{"compound": "sapphire (aluminum(III) oxide)", "system": "Ga–Cu complex (Ga_Al–Cu_i), charge +2, spin 1/2, about C1 symmetry, nucleus: O with 4 Al at 1.89 to 2.07 Å and 1 Cu at 2.04 Å, 2.04 Å from the atom with the most spin", "method": "HSE06", "¹⁷O HFC principal value A_ii (lowest in magnitude) [MHz]": -0.28, "intermediate-magnitude principal value of the ¹⁷O hyperfine tensor [MHz]": -0.42, "¹⁷O principal hyperfine coupling constant (largest in magnitude) [MHz]": -11.8, "core correction A_1c to the ¹⁷O Fermi-contact hyperfine coupling [MHz]": 2.25}
{"compound": "amorphous In-Ga-Zn oxide (In:Ga:Zn = 2:1:1)", "system": "O atom (bonded to 3 In; 2.93 Å from the defect) at an O vacancy with one H 2.6 Å away (charge -1; as H on metal; the missing O was bonded to 3 In; the metals nearest to the vacant site are In at 1.7 Å, In at 1.8 Å, In at 2.3 Å, In at 3.1 Å and Ga at 3.4 Å)", "method": "r²SCAN", "remark": "not checked against measurements; a learned potential made the glass; it may ionize in a larger cell; metals trap two of the electrons, and in HSE06 such forms are almost never as stable as charge +1; without the cell's charged background, about 0.2 eV higher per unit of positive charge; with the core hole its sign may differ", "initial-state O 1s binding energy relative to the average for oxygen in the defect-free film [eV]": 0.25, "initial-state chemical shift of the O 1s XPS binding energy from the same atom's defect-free value [eV]": 0.17}
{"compound": "the reactant complex of the gas-phase abstraction MoHCp(CO)3 + O → MoCp(CO)3 + OH", "system": "triplet", "method": "ωB97X-D3(BJ)", "entropy change from the isolated reactants at 298 K and 1 bar [J/(mol K)]": -97.3, "Mo–O distance for the extra bond between the two reactants [Å]": 1.73, "Mayer bond index of the additional Mo–O bond joining the two reactants": 1.93, "Hirshfeld partial charge summed over the first reactant's atoms [e]": 0.38, "net spin population on the first reactant fragment": 1.61}
{"compound": "adsorbed N2O → adsorbed NO + adsorbed N on Rh(111) bearing 2.5 Me-amd ligands per nm²", "system": "1.57 nm² cell, Me-amd: N,N'-dimethylacetamidinate", "method": "harmonic transition-state theory on RPBE//rev-vdW-DF2", "remark": "the reactant is unbound in this method, so this means little", "log10(k_1/s⁻¹), forward step, T = 200 °C": 9.0, "log10(k_1/s⁻¹), forward step, T = 300 °C": 9.6, "log10(k_1/s⁻¹), forward step, T = 400 °C": 10.0}